First-principles data

Formula  System  Method  S (undoped, T = 900 K) [μV/K]
1T-SnSe2  temperature: 900, bands: hse06  Boltzmann transport at a constant relaxation time (r²SCAN's bands fitted to HSE06's, with spin-orbit coupling)  -304